| Crystal | Space group | Case | Theory | Remark | Result |
|---|---|---|---|---|---|
| monoclinic HfO2 | P21/c | Al on Hf's site next to Ta on Hf's site, charge -1, spin 1/2, about C1 symmetry, nucleus: Hf with 7 O at 2.03 to 2.25 Å, 3.38 Å from the atom with the most spin | r2SCAN on HSE06 geometries | - | atomic spin population (Voronoi partitioning) 0.007 electrons |
| rhombohedral LaAlO3 | R-3c | Ga migration by the interstitial mechanism, path: the lowest for long-range travel along one line, charge +3 | r2SCAN | rough, as the host's stress is far from linear; a rival form or path lies close; not checked against measurements | lowest eigenvalue of the saddle-point elastic dipole tensor relative to the orientation-averaged ground state (positive for lattice expansion) -4.4 eV; middle eigenvalue of ΔP = P_saddle − ⟨P_ground state⟩, with ⟨ ⟩ the average over orientations (positive for lattice expansion) -3.4 eV; ΔP_max, largest principal elastic dipole of the transition state after subtracting the orientation-averaged ground-state dipole (positive for dilatation of the crystal) 28.4 eV |
| NO(ads) on Mo(110) precovered with cyclopentadienyl (Cp) groups at 2.3 per nm² | - | 1.75 nm² cell | optB88-vdW//rev-vdW-DF2 | the same calculation in rev-vdW-DF2 missed its lab check on clean surfaces; the clean surface's cell may differ in width | shift in adsorption energy vs. the clean surface (positive if weaker) -0.15 eV |
| A-La₂O₃ | - | zirconium-on-lanthanum substitution neighboring a fluorine-on-oxygen substitution (Zr_{La}–F_{O}), charge -1, spin 1/2, on the O site with 6 La at a mean 2.73 Å, about C1 symmetry, nucleus: La with 7 O at 2.31 to 2.74 Å, 3.85 Å from the atom with the most spin | r2SCAN on HSE06 geometries | the cell is far too small for this state | atomic spin population (Voronoi partitioning) 0.005 electrons |
| 3C-SiC | F-43m | B on C's site next to B on Si's site, 3C polytype, charge +1, spin 1/2, about Cs symmetry, nucleus: Si with 3 C at 1.87 to 1.90 Å and 1 B at 1.93 Å, 1.93 Å from the atom with the most spin | r2SCAN on HSE06 geometries | probably depends on the cell's size | atomic spin population (Voronoi partitioning) 0.000 electrons |
| CaF₂(111) slab | - | reaction Ca* + F* + Zn(C2H5)2(g) → Ca(C2H5)* + ZnF(C2H5)(g) at a top Ca atom (originally bonded to 7 F), 1.52 nm² cell | rev-vdW-DF2//r2SCAN+rVV10 | not checked against measurements | ligand-uptake reaction energy 2.03 eV |
| Si | Fd3̄m | Au_Si at the 60° perfect dislocation, Burgers vector 1/2⟨110⟩, line along ⟨110⟩, glide plane (111), core structure: glide set, with a 5/7 ring and its core atoms paired along the line, one defect per 15.4 Å of line | HSE06 on r2SCAN geometries | not checked against measurements | ground-state charge of the core-segregated defect with EF at the middle of the band gap 0.00 e; most stable charge state in the bulk with the Fermi level at mid-gap 0.00 e; (+1/0) transition level above the bulk valence band maximum for the defect at the dislocation core 0.55 eV; (+1/0) transition level above the bulk valence band maximum for the defect in bulk material 0.26 eV; (0/-1) transition level above the bulk valence band maximum for the defect in bulk material 0.67 eV |
| additional nickel atom in an amorphous SiBCN matrix containing 8% hydrogen | - | Fermi level at mid-gap | r2SCAN | not checked against measurements; the glass is a bond-switching model; the guest binds to a flaw of the glass in some cells | energetically favoured charge state 0.00 e |
| rutile (TiO₂) | - | cobalt-on-titanium substitution (Co_{Ti}), charge 0, spin 1/2, about C1 symmetry, nucleus: O with 3 Ti at 1.92 to 2.01 Å, 4.05 Å from the atom with the most spin | HSE06 | a lower, rearranged state exists | smallest-magnitude principal value of the ¹⁷O hyperfine tensor 0.10 MHz; ¹⁷O A-tensor eigenvalue of intermediate magnitude 0.10 MHz; ¹⁷O principal hyperfine coupling constant (largest in magnitude) -1.52 MHz; core-polarization contribution to the ¹⁷O isotropic hyperfine coupling constant 0.33 MHz |
| O vacancy near the interface between amorphous Al₂O₃ and monolayer WSe₂, Al₂O₃ on top | - | 1.7 Å into the amorphous Al2O3 from interface 1, total charge 0, reaction: the O vacancy + H2 → 2 H on its cations | HISS | one path at one site in one model; an end point may not be fully relaxed; may include a change elsewhere in the stack; not checked against measurements | initial-state energy relative to the isolated neutral site and gas-phase H₂ 0.43 eV; energy of the transition state with respect to the neutral site plus free H₂ 1.59 eV; EFS − E(site⁰) − E(H₂, gas) -0.32 eV |
| monoclinic ZrO2 | P21/c | Ca on Zr's site, charge -1, spin 1/2, about C1 symmetry, nucleus: Zr with 7 O at 2.05 to 2.24 Å, 2.22 Å from the atom with the most spin | r2SCAN on HSE06 geometries | this charge is never the stable one | ⁹¹Zr nuclear quadrupole coupling constant (NQCC) -28.0 MHz; atomic spin population (Voronoi partitioning) -0.014 electrons |
| amorphous Ga2O3 | - | O atom (neighbours Ga at 1.85 Å (which has 5 O), Ga at 1.92 Å (4 O), Ga at 1.96 Å (4 O); 2.35 Å from the defect) at an O vacancy holding one H (charge -1; as H on metal; the missing O was bonded to 3 Ga; nearest metals Ga at 1.5 Å, Ga at 1.7 Å, Ga at 2.0 Å, Ga at 3.1 Å and Ga at 3.3 Å) | LAK ΔSCF on r2SCAN geometries | not checked against measurements; a learned potential made the glass; metals trap two of the electrons; without the cell's charged background, about 0.2 eV higher per unit of positive charge | EB(O 1s) − ⟨EB(O 1s, defect-free film)⟩ -0.50 eV |